[vdW-DF3-opt2] Ru4Ir4Ni (space group I4/mmm): density of states N(E) averaged over approximately EF ± 0.2 eV = 0.885 states/eV per atom
[HSE06] ThSiSe (space group I4/mmm), neutral selenium on the silicon site, 30-atom simulation cell, with respect to the elemental phases (remark: doubtful: it includes the strain energy of another functional's geometry): ΔEf = -1.60 eV
[r²SCAN] Pt4Sn (space group I4/m), (110) face, 8.9 Å slab: surface energy γ = 1.73 J/m2
[r²SCAN] Ag3GeS4 (space group Pmn21): unit-cell parameter a = 7.790 Å, b-axis lattice constant = 6.885 Å, c-axis lattice parameter = 6.661 Å